First-principles data

At the r²SCAN+rVV10 level, a slab model of the orthorhombic Pca21 HfO2 (101) surface (free-standing, 8 cation layers) (polar axis c, with 1 × (3 O replaced by 2 N) on each face per 36 Å² cell, faces named by its polarization as cut) (remark: not checked against measurements; the film left that phase as it relaxed, and what it became depends on the search; the k-mesh can miss a band edge) shows an IP of the P+ surface of 5.40 eV, an ionisation potential at the negatively polarised face of 5.39 eV, an Eea (positively polarised face) of 1.38 eV, an EA (negative polar face) of 1.37 eV and a calculated band-gap energy (counting any surface states) of 4.0 eV.